Calculated properties

1. beta-Ga2O3, O vacancy, threefold (two tetrahedral Ga neighbors) O site, charge +2: hybrid DFT (HSE06) (remark: a lower structure may have been missed; this charge state may not be the stable one) distance from the vacancy to the nearest Ga atom 2.17 angstrom, vacancy–Ga distance (2nd to 3rd nearest Ga atoms) 2.63 angstrom
2. cubic GaAs, As vacancy, charge +3: hybrid DFT (HSE06) (remark: a lower structure may have been missed; this charge state may not be the stable one) distance of the 4 nearest-neighbour Ga atoms from the vacant lattice site 2.98 angstrom
3. ZnInGaO4 [No. 160], O vacancy, ordered model, (1 Ga + 3 Zn)-coordinated O site, charge +2: DFT (r2SCAN) (remark: a lower structure may have been missed; this charge state may not be the stable one) distance from the vacancy to the nearest Ga atom 2.27 angstrom, distance of the 3 nearest-neighbour Zn atoms from the vacant lattice site 2.41 angstrom, distance of the 3 nearest-neighbour O atoms from the vacant lattice site 2.49 angstrom